{"formula": "CuSi2P3", "sg": "Cc", "xc": "r2SCAN", "formation energy [eV per atom]": -0.28}
{"formula": "KIrSi", "sg": "No. 129", "xc": "r2SCAN", "remark": "relaxed again to a c axis 13% longer than its try's", "resistivity at 300 K [μΩ cm]": 31.2}
{"formula": "LuTaO4", "sg": "No. 13", "xc": "HSE06, of the electrons alone, at long wavelengths", "birefringence": 0.079, "refractive index": 2.016}
{"formula": "MoCu4Si3", "sg": "No. 123", "xc": "r2SCAN", "formation energy [eV per atom]": 0.07}
{"formula": "Ca2In2SeS4", "sg": "No. 164", "xc": "Boltzmann equation in r²SCAN+rVV10", "share of the lattice thermal conductivity that is tunnelling between modes at 300 K by the Boltzmann equation in r2SCAN [%]": 1.98, "ratio of the best direction's lattice thermal conductivity to the worst's at 300 K by the Boltzmann equation in r2SCAN": 4.81, "lattice thermal conductivity in its worst direction at 300 K by the Boltzmann equation in r2SCAN [W/(m K)]": 2.05, "mean width of the phonons, as a share of their frequency, at 300 K by the Boltzmann equation in r2SCAN [%]": 1.41, "mean lattice thermal conductivity in r2SCAN (with dispersion forces for layers and chains) at 300 K [W/(m K)]": 7.25}
{"formula": "HoMn2PN", "sg": "No. 63", "xc": "r2SCAN", "ratio of the second-greatest to the greatest of the three principal plasma energies": 0.97, "share of sunlight that a flat surface absorbs [%]": 54, "transmittance of daylight through a film 200 nm thick [%]": 0.00, "plasmonic quality −ε1/ε2 at 555 nm": 0.00, "reflectance at 555 nm [%]": 42, "contrast of the reflectance between polarisations at 555 nm [points]": 10}
{"formula": "CePd5Al2", "sg": "No. 139", "xc": "r²SCAN+rVV10", "density [g/cm³]": 9.42, "energy above competing phases [meV/atom]": -11, "cohesive energy [eV/atom]": 5.14, "states at Fermi level [per eV per atom]": 0.54}
{"formula": "LiMo2O4", "sg": "No. 74", "xc": "r²SCAN+U+rVV10", "bulk modulus [GPa]": 92}